formula & space group & system & method & result \\
\hline
ZrWO$_4$ & I4$_1$/amd & - & r²SCAN & mean density of states in a window of roughly ±0.4 eV centred on E$_F$ 0.658 states/eV per atom \\
(10$\bar{1}$0)-oriented MAX-phase Mo$_2$GaC surface & - & 5.3 Å thick film & PET-MAD-S 1.6 (machine-learned potential) & surface energy 2.30 J/m2 \\